Calculated properties

Formula; Symmetry; Functional; Static dielectric constant
Na4Eu(CN2)3; Im-3m; PBEsol+U; 12.7
gamma-copper(II) pyrovanadate; -; r2SCAN+U, with HSE06's ε∞; 10.6
Pb3WO6; R3; DFT-HSE06; 37.5
Al2Ti3Si2O13; P31m; DFT-r2SCAN; 16.3